DFT results

Within HSE06 on r2SCAN+rVV10 geometries, wurtzite-structure AlN containing 8.33 at.% magnesium and 4.17 at.% tantalum relative to total cations (stress-free, one quasi-random Al42Mg4Ta2N48 cell, lowest unconstrained path found for polarization reversal in 48 formula units) is found to have a calculated bandgap (at the transition state) of 3.6 eV. Within r2SCAN with half a core hole, an O atom (neighbours Ga at 1.82 Å (which has 4 O), Zn at 2.04 Å (4 O), In at 2.14 Å (6 O), Zn at 2.24 Å (4 O)) in amorphous InGaZnO4 (cooled at 3 K/ps) (defect-free, quenched sample 3, 1 eV broadening, energy scale calibrated to ZnO's measured peak) (remark: such values missed their lab check; a learned potential made the glass) is found to have an onset energy of the oxygen K-edge NEXAFS spectrum at the 0.25 Mb level of 532.42 eV, an intensity-weighted mean energy of the O K-edge absorption (528–548 eV) of 538.89 eV, an E_peak (O K-edge XAS, peak 1 of 2) of 534.8 eV and an energy of the 2nd of 2 maxima in the oxygen K-edge X-ray absorption spectrum of 543.3 eV. Within HSE06//r2SCAN+rVV10, a-SiO₂ (free OH termination) + 5.5 HCl(ads)/nm² in a rearranged geometry (1.45 nm² cell) (remark: a rebuilt layer, which a real surface needn't reach; one patch of a glass that a learned potential made) is found to have a change in vacuum level on surface modification, aligned to the potential in the slab interior of 0.30 eV. Within rev-vdW-DF2, the reaction NH* + O* → OH* + N* on W(110) (remark: not checked against measurements) is found to have a reaction energy for separately adsorbed reactants and products of 1.07 eV. Ge(Hf) in monoclinic HfZrO₄ (HZO) in Pc (polar orthorhombic phase, Hf and Zr in alternate (001) planes, charge +1, spin 1/2, about C1 symmetry, nucleus: O with 1 Ge at 1.98 Å, 1 Hf at 2.09 Å and 1 Zr at 2.24 Å, 2.32 Å from the atom with the most spin) was studied in r2SCAN on HSE06 geometries (remark: in a test radical the isotropic part was over 25% off the all-electron value), where its ¹⁷O A_iso equals -54.1 MHz and its ¹⁷O anisotropic HFCC A_aniso (A∥ = A_iso + 2A_aniso) equals -45.7 MHz. Within HSE06 on r2SCAN+rVV10 geometries, the 180° domain wall on (31-40) in wurtzite BeO (an IDB* with a kink every 3½ cells, whose step moves those kinks, at -4% biaxial strain across the polar axis) (remark: not checked against measurements) is found to have an E_DW of 272.7 mJ/m² and an E_a for one-step motion of the whole domain wall, per unit area of 186.4 mJ/m². Within r2SCAN molecular dynamics, the recoil ejection of F from the surface of dimerized Si(100) (2×1) with a single F chemisorbed on every dimer atom (kick 25° from the outward normal at a random open azimuth to the F atom, which has 1 F-Si bond to the surface and is outermost, 1.18 nm² cell at 0 K, one trajectory after a recoil of 7.344 eV) is found to have a restoring force on the fluorine atom at t = 7.65 fs of 4.11 eV/Å, a restoring force on the fluorine atom at t = 15.52 fs of 3.19 eV/Å, a restoring force on the fluorine atom at t = 27.09 fs of 1.77 eV/Å and a restoring force on the fluorine atom at t = 44.11 fs of 0.72 eV/Å. Within r2SCAN on HSE06 geometries, Pᵢ in InP (indium phosphide) (charge 0, spin 1/2, about Cs symmetry, nucleus: P with 1 P at 2.13 Å and 3 In at 2.45 to 2.94 Å, part of the defect and with the most spin) (remark: the isotropic part lacks core polarization) is found to have a ³¹P isotropic hyperfine interaction a_iso of 107 MHz and a dipolar ³¹P hyperfine coupling T (A∥ = A_iso + 2T) of 187 MHz. A recoil event initiated on the magnesium sublattice of cubic MgO (magnesium oxide) in Fm-3m (bonded to 6 O, 184-atom cell at 0 K, kicked along [-0.03 0.87 1], 41° from pointing at a bonded neighbour, on a line that passes 0.2 Å from the Mg atom 3.0 Å ahead, one trajectory after a recoil of 39.1 eV) was studied in PBEsol on r2SCAN geometries (remark: not checked against measurements), where its excess potential energy ΔE_pot over the pristine lattice at the trajectory's highest-energy snapshot equals 23.36 eV. Within PBEsol with a finer k-mesh on r2SCAN+rVV10 geometries, a tetragonal BaTiO₃(001) thin film (space group P4mm) with platinum (001) top and bottom electrodes shorted together (9 cation planes thick, ending in BaO, fcc Pt strained to fit the film, abrupt single-domain model) (remark: the same calculation in HSE06 missed its lab check; the film is so thin that its interfaces distort its middle) is found to have an n-type Schottky barrier with polarisation pointing away from the interface of 0.48 eV, an E_C − E_F at the interface that the polarisation points towards of 0.74 eV, a p-type SBH (polarization away from the interface) of 1.36 eV and a hole injection barrier at the electrode to which the polarization points of 1.10 eV. Within r2SCAN+rVV10, HfCl₄ on clean AlN(10-10) (coverage 1.08 per nm², intact) is found to have a min. d(Cl–Al), adsorbate Cl to surface Al of 2.29 Å, a min. d(Hf–N), adsorbate Hf to surface N of 2.08 Å and a largest Δd(Hf-Cl) on adsorption of 0.350 Å. the reaction H₂O₂ + Zn(OH)(OIn(OH)₂(H₂O))(H₂O)₂ → In(OH)₂(OOH)(H₂O) + Zn(OH)₂(H₂O)₂ in water (undissociated molecules at 1 mol/L in pure water, no explicit solvent) was studied in ωB97M-V/C-PCM//B3LYP-D4 (remark: checked against only a few measurements), where its change in Gibbs energy on reaction at 25 °C equals 92.7 kJ/mol. Within DFT (r2SCAN), the I2 stacking fault on (0001) in GaN in P63mc (with 10×10²⁰ free electrons per cm³) (remark: not checked against measurements) is found to have a planar fault energy of 35.6 mJ/m². gaseous Co(PF3)3 (name: tris(trifluorophosphine)cobalt) was studied in r2SCAN-D4//ωB97X-D3(BJ) (remark: not checked against measurements), where its vertical IE equals 8.40 eV and its adiabatic ionization energy equals 7.49 eV. A surface O atom (bonded to Hf, and to Mo of the adsorbate; 0.8 Å below the adsorbate-free surface's top heavy atom) beside intact adsorbed MoF6 on am-HfO₂ with a surface OH concentration of 6.7 per nm² (coverage 0.84 per nm²) was studied in r2SCAN+rVV10 (remark: one small patch, and a learned potential made the glass; partly dissociated, with a bond stretched by over 18%; a bond of the surface opens), where its O–Hf bond length equals 2.30 Å and its O(surface)-Mo(adsorbate) bond distance equals 1.73 Å. the gas-phase reaction Ru(CO)4 → Ru(CO)3 + CO was studied in ωB97M-V//PBE0-D3(BJ) (remark: not checked against measurements), where its molar enthalpy of reaction at 298 K equals 157.5 kJ/mol. A Si(N)-V(N) pair in beta-silicon nitride in P6₃/m (on the N site with 3 Si neighbours at a mean 1.73 Å and the N site with 3 Si neighbours at a mean 1.74 Å, net spin 0 μB at charge 0 and 1 μB at charge -1, in a metastable form at charge -1) was studied in HISS (remark: one charge is never the lowest (negative U)), where its total mass-weighted distortion ΔQ (0/-1) equals 1.63 amu^½ Å and its maximum ionic displacement between the 0 and -1 charge states equals 0.18 Å. The etch reaction LaCl3(s) + 2 CH4(g) → LaCl(CH3)2(g) + 2 HCl(g) of LaCl₃ bulk phase in P63/m was studied in HSE06-D3(BJ)//r2SCAN+rVV10 (remark: only r2SCAN+rVV10 has a lab check's verdict), where its overall reaction energy per atom removed equals 9.11 eV. the gas-phase ion-pair formation e⁻ + Ge(OEt)3 → Ge(OEt)2⁻ + OEt⁺ (rearranged) + e⁻ was studied in r2SCAN-D4//ωB97X-D3(BJ) (remark: not checked against measurements), where its 0 K thermochemical threshold energy equals 7.55 eV. SiH₂/Co(0001), clean surface (coverage 1.19 per nm², intact) was studied in r2SCAN+rVV10 (remark: this method missed its lab check), where its adsorption energy E_ads (negative = exothermic) equals -4.09 eV. An O atom (bonded to 3 Ga at 1.85 to 1.91 Å) in amorphous In-Ga oxide (In:Ga = 1:5) (defect-free, quenched sample 1) was studied in DFT (r2SCAN) (remark: such values missed their lab check; a learned potential made the glass), where its NQCC C_Q for ¹⁷O equals 5.53 MHz and its quadrupolar asymmetry parameter η_Q equals 0.50. Within optB88-vdW//rev-vdW-DF2, MoOBr₄* → MoBr₄* + O* on the Si-terminated Mo₃Si(110) surface (remark: the same calculation in rev-vdW-DF2 missed its lab check) is found to have a transition-state energy relative to the adsorbed reactant of 0.48 eV and an apparent activation energy relative to the gas-phase reactant of -3.32 eV. a single Ag dopant replacing a host atom 2.5 Å under the Cu(110) surface was studied in r2SCAN+rVV10 on rescaled rev-vdW-DF2 geometries (remark: the same calculation in rev-vdW-DF2 missed its lab check on pure metals), where its substitutional energy of Ag at the Cu site (μ_Ag and μ_Cu from the pure solids) equals 0.55 eV and its E_seg (vs. equivalent site 3.7 Å deep, negative when this site is preferred) equals 0.04 eV. Within PBEsol on r2SCAN geometries, the (0001) intrinsic stacking fault with ...ABABCBCB... stacking in hexagonal Os (osmium) in P6₃/mmc (under 2% compressive biaxial strain in the plane) (remark: not checked against measurements) is found to have a planar fault energy of 367 mJ/m².